First-principles data

PdCuSiGe₃ (space group No. 160) / PBE (remark: doubtful: the cell and its end members may not have kept one structure) / energy of mixing from PdCuSi4 and PdCuGe4 in the R-3m structure: 17.95 meV/atom
PdCuSi2Ge2 (space group R3m) / r²SCAN+rVV10 (remark: doubtful: the cell and its end members may not have kept one structure) / energy of mixing from PdCuSi4 and PdCuGe4 in the R-3m structure: 26.04 meV/atom